Simulation summary

Within ωB97M-V/SMD//B3LYP-D4, the Ge(GeH₃)₃-GeH₃ germanium cluster model with its Ge-Ge bond oxidized by peroxyacetic acid and HF in aqueous solution (3 additional explicit water molecules, 1 M preassociated etchant, single-step oxidation) (remark: this method missed its lab check; probably too high, as this functional overestimates saddles with a long O-O bond) is found to have an electronic energy of the transition state relative to the separated reactants (2 Ge-O bonds form, Ge-Ge breaks and O-O breaks) of 98.3 kJ/mol.
Within ωB97M-V/SMD//B3LYP-D4, the aqueous cleavage of the Si-O bond of Si(CH3)3-OSi(OH)3 (a cluster model of a silylated oxide or low-k film) by H3PO4 with H3O⁺ (3 further explicit waters, etchant at 1 mol/L, its parts already together, direct path with no adduct) (remark: this method missed its lab check) is found to have an electronic energy of the transition state relative to the separated reactants (Si-O forms, Si-O breaks and 2 H transfers) of 23.0 kJ/mol.
Within ωB97M-V/SMD//B3LYP-D4, the reaction in which peracetic acid oxidizes the Ge–Sn bond of the GeSn model cluster GeH₂(OH)–SnH₃ in water (3 extra explicit waters, c(etchant) = 1 mol/L, oxidation in one step) (remark: this method missed its lab check) is found to have an electronic energy of the transition state relative to the separated reactants (Ge-O forms, Sn-O forms, Ge-Sn breaks, O-O breaks and H transfer) of 73.9 kJ/mol.
NH₃-mediated W–O bond hydrolysis in WO₂(OH)–OWO₂OH (WO₃ cluster model) in water (1 M etchant, +3 explicit H2O, hydrolytic cleavage) was studied in ωB97M-V/SMD//B3LYP-D4 (remark: this method missed its lab check; the vibrations don't confirm a saddle; includes the metal's uptake of water; the metal may hold too few waters; forms with a further bridge, which can be much lower, were left out), where its ZPE-uncorrected electronic energy of the W–O scission saddle point relative to the separated-reactant limit equals -128.9 kJ mol⁻¹.